First-principles data

crystal, symmetry, case, method, remark, result, measured
wurtzite GaN, P63mc, "H_i-In_Ga, charge -1, Cs symmetry", PBEsol at r2SCAN's lattice, -, "mean bond length d_H–Ga from the defect H to its 2 nearest Ga atoms (72-atom host supercell, 1×1×1 k-mesh) 1.854 Å", -
"TaNCl_ad → TaCl_ad + N_ad on TaN(10-11) (ε phase, N termination)", -, -, optB88-vdW//rev-vdW-DF2, this method puts whole depositions too far uphill, reaction energy for separately adsorbed reactants and products 0.89 eV, -
gas-phase dissociative ionization e⁻ + SnMe(NMe2) → SnMe + NMe2⁺ + 2 e⁻, -, -, PBE0-D3(BJ)//ωB97X-D3(BJ), "not checked against measurements; a ground state's spin is unsure; the ion is taken intact, though it has a lower isomer", 0 K thermochemical limit for the reaction 11.29 eV, -
the reaction Al(CH3)2* + MoOCl3* → Al(CH3)2Cl* + MoOCl2* on Mo(110), -, -, rev-vdW-DF2, further bonds break past the saddle, "Mo-Cl separation at the saddle point for the dissociating bond 2.85 Å; dTS(Al-Cl), forming bond 3.67 Å; rigid-slab imaginary frequency at the first-order saddle point, given as a positive number 84 1/cm; q_ads(TS), net Bader charge -1.86 e; ZPE(TS) − ZPE(reactant state) 0.00 eV", -
a-InGaZnO4 obtained at a quenching rate of 270 K ps⁻¹, -, "O atom (bonded to 2 In and 2 Ga at 1.92 to 2.18 Å), defect-free, quenched sample 4", HSE06 on r2SCAN geometries, such values missed their lab check; a learned potential made the glass, electric quadrupole coupling constant C_Q of the O-17 nucleus 1.29 MHz, -
the gas-phase dissociative ionization e⁻ + Ni(CO)2(OH2) → Ni(CO)(OH2)⁺ + CO + 2 e⁻, -, -, B2GP-PLYP-D3(BJ)//ωB97X-D3(BJ), not checked against measurements; the double hybrid and the other functionals disagree, 0 K thermochemical limit for the reaction 9.52 eV, -
amorphous SiO2 with 4.1 F per nm², -, "C atom (in C3H6O; bonded to 3 H and C; C-C 1.51 Å) of reacted acetone (inserted into a surface Si-O bond), coverage 0.69 per nm²", PBEsol ΔSCF on r2SCAN+rVV10 geometries, "its lab check passed, but had no case like this; one small patch, and a learned potential made the glass; the surface is metastable, as it has a lower form; other products may be lower", C 1s XPS peak position on a binding-energy scale zeroed at the adsorbate-free surface's vacuum level and calibrated with one measured line 290.43 eV, -
Pt2Si, I4/mmm, "(101) top surface, current in that plane and perpendicular to [010], single crystal with fully diffuse surfaces", r2SCAN + a Boltzmann size-effect model, not checked against measurements; its bulk resistivity comes from a calculation that missed its lab check, 295 K resistivity of a 5 nm-thick film 13.7 uOhm cm; 295 K resistivity of a 10 nm-thick film 9.18 uOhm cm; 295 K resistivity of a 20 nm-thick film 6.62 uOhm cm, -
rs-AlN with 50 cation% Sc, -, "stress-free, one quasi-random Al24Sc24N48 cell", LDA, the same calculation in HSE06 missed its lab check, calculated bandgap (counting any defect levels) 0.70 eV, -
CsCl-type BeRh, -, -, r²SCAN, -, a-axis length 2.7649 Å, "a = 2.739 Å (CsCl type, X-ray diffraction)"
rutile TiO2, -, "(101) film strained 50% of the way to the lattice of MoO2, space group P1, the ideal rutile cell's axes, single domain at 0 K and fixed strain", PBEsol, the same calculation in r2SCAN+rVV10 missed its lab check; seems to include a switch that may be irreversible; r2SCAN+rVV10 missed a lab check of how strain shifts anatase's soft mode; undoped rutile TiO2 comes out much too soft, induced polarization along the film normal at E = 1 MV/cm (softer bias polarity) 38.41 μC/cm²; dielectric energy storage density under 1 MV/cm perpendicular to the film for the softer field sign 16.49 J/cm³, -
an adatom of Te on free-standing monolayer GaTe, -, -, rev-vdW-DF2, -, ground-state charge for electron chemical potential at midgap 0.00 e, -
"Lu,Nb-codoped polar orthorhombic HfO2 (Pca2₁) with 6.25% Lu and 6.25% Nb on the cation sites", -, "stress-free, one quasi-random Hf28Lu2Nb2O64 cell", PBEsol, not checked against measurements, a-axis lattice parameter 5.232 Å; b 5.021 Å; cell parameter c 5.047 Å, -
"Cu native-oxide surrogate, Cu2O(100) with 5.6 bridging OH per square nanometer", -, "reaction Ru(EtCp)2 → Ru(EtCp)* + EtCp* (Ru(EtCp)2 = bis(ethylcyclopentadienyl)ruthenium), 1.43 nm² cell", r2SCAN+rVV10, not checked against measurements, reaction energy from the separated reactants to the adsorbed products 1.58 eV, -
"freestanding (001)-oriented HfO2 thin film 4 cation layers thick, cut from the ferroelectric orthorhombic Pca2_1 phase", -, "polar axis c, with 1 × (F⁻ added on the positive face and O replaced by F on the negative face) per 26 Å² cell", LDA on r2SCAN+rVV10 geometries, "not checked against measurements; rough, as the bare film leaves this phase", "energy change ΔE on adding charges to the faces of the bare film by uptake of HF and loss of H2O (per pair, negative when favoured) -2.554 eV", -
O vacancy binding two H atoms in amorphous In-Ga-Zn-O (In:Ga:Zn = 2:1:2), -, "mean over sites, Fermi level at the conduction band minimum, against ½O2 and ½H2", r²SCAN, a learned potential made the glass; not checked against measurements, formation energy at charge +2 2.19 eV; formation energy at charge 0 4.00 eV, -